Simulation summary

Task: estimate the r2SCAN+rVV10 result for LaSbOSe<sub>2</sub> in P4/nmm.
Answer: density ρ 6.02 g/cc, ΔE vs. competing phases -20 meV/atom, cohesive energy 4.92 eV per atom and density of states at the Fermi level 0.01 per eV per atom

Task: estimate the an optimally tuned hybrid (PBE-based, with a spin-orbit correction) result for Ac<sub>2</sub>Sn<sub>2</sub>O<sub>7</sub> in Fd-3m.
Answer: calculated band gap indirectness (E<sub>dir</sub> − E<sub>g</sub>) from the optimally tuned hybrid 0.00 eV

Task: estimate the HSE06+D3 result for Gd<sub>2</sub>SnI<sub>2</sub> in P-3m1.
Answer: calculated E<sub>g</sub>^dir 0.66 eV and density ρ 6.64 g/cc

Task: estimate the PBE with harmonic transition-state theory and trapping result for H in Pd with 8 ppm vacancies at 125 °C.
Answer: log10 of the permeability P in mol m^-1 s^-1 Pa^-0.5 -7.894